DFT results

crystal & symmetry & system & theory & remark & calculated largest gap near E$_{F}$ [eV] & calculated gap between the highest occupied and lowest unoccupied levels [eV] \\
\hline
GeSi$_{2}$O$_{6}$ & C2, no. 5 & - & PBE0@PBE & - & 7.600 & 7.600 \\
BiSbTe$_{3}$ & - & V$_\text{Sb}^{0}$ defect in a sheet, simulation box of 20 atoms & DFT (PBEsol) & doubtful: the moment doesn't fit the electron count, so bands are partly filled on this k-mesh & 0.949 & 0.000 \\